Computed values

- LiSb2NbO6 (space group P4mm): PBE+D3(BJ) density ρ 5.059 g cm⁻³, nearest-neighbor distance averaged over all atoms 2.037 Å, lattice parameter a 3.878 Å, c-axis lattice parameter 9.591 Å, ⟨d⟩ from the Li site to its 4 NNs 2.106 Å